| crystal | space group | theory | electrons outside the atoms per formula unit |
|---|---|---|---|
| Ni6Sc12Ge | Im-3 | r²SCAN | 0.96 |
| Sc20Si12C | P2/m | r²SCAN | 0.47 |